DFT (PBEsol) run on intermetallic IrNi4 in I4/m, No. 87 finished: cell parameter a = 5.609 Å, c-axis length = 3.538 Å, crystal density = 12.74 g/cm^3, nearest-neighbor distance averaged over all atoms = 2.500 Å, average bond length from Ni to its 12 closest atoms = 2.506 Å
HSE12 run on niobium molybdenum carbide Nb2Mo2C3 in R-3m, No. 166, (2+2) SL finished: density of states N(E) averaged over approximately EF ± 0.4 eV = 0.328 states/eV per atom
r2SCAN meta-GGA run on intermetallic Ti2CuAl2 in I4mm, No. 107 finished: crystal density = 4.728 g/cm^3, nearest-neighbor distance averaged over all atoms = 2.673 Å, cell parameter a = 2.848 Å, c-axis length = 18.47 Å, average bond length from Cu to its 12 closest atoms = 2.694 Å
HSE06 hybrid DFT run on SnPbO2 in Pmn21, 2 + 2 superlattice finished: average electron effective mass = 0.36 m0
DFT (PBEsol) run on ordered Ti3Te0.5S0.5 in C2/m, No. 12, (2+2) SL finished: density of states N(E) averaged over approximately EF ± 0.4 eV = 0.909 states/eV per atom
SCAN run on MgAlGaSe4 in P2, 2 + 2 superlattice finished: average electron effective mass = 0.21 m0
GW (G0W0 from r2SCAN) run on silver oxide Ag2O3 in Fdd2, No. 43 finished: computed Eg = 1.23 eV
DFT-LDA run on intermetallic MnFe in Pm-3m, No. 221 finished: density of states N(E) averaged over approximately EF ± 0.4 eV = 1.423 states/eV per atom, DOS spin polarization near EF = 50.08 %, highest spin moment of any atom = 1.604 Bohr magnetons
MS-PBEl run on ordered Ba0.5Sr0.5Ni3 in R-3m, No. 166, (1+1) SL (remark: doubtful) finished: density of states N(E) averaged over approximately EF ± 0.4 eV = 1.151 states/eV per atom
TASK run on OsAl2 in Pnma finished: density of states N(E) averaged over approximately EF ± 0.4 eV = 0.276 states/eV per atom
r2SCAN meta-GGA run on Cd2MgCaSr2Sb2As2 in Cm, No. 8 finished: directionally averaged hole effective mass (harmonic mean) = 0.199 m0
DFT (PBEsol) run on aluminum gallium selenide AlGaSe3 in Pmm2, No. 25, (1+1) SL finished: Debye temperature (elastic) = 239.0 K